With DFT (r2SCAN), we obtain for MnPt₅Si (P4/mmm) a bulk elastic modulus of 223 GPa.
With DFT (r2SCAN), we obtain for Na₂BeSiO₄ (P2₁/c) a bulk elastic modulus of 94 GPa.